Calculated properties

| Formula | System | Functional | Remark | Lowest-energy charge state when the Fermi level lies at the monolayer MoS₂ valence-band edge [e] | net charge of the most stable defect state when the Fermi level is aligned with the CBM of the MoS₂ monolayer [e] |
|---|---|---|---|---|---|
| sulfur on the oxygen site near the a-HfO₂/1L-MoS₂ interface | interface 1, depth 1.2 Å into a-HfO₂, 3 hafnium neighbors | r2SCAN+rVV10 | one site in one model; shallow levels aren't counted; includes a wider rearrangement of the stack; a charge that is stable in HSE06 wasn't tried in r2SCAN | 2 | 0.00 |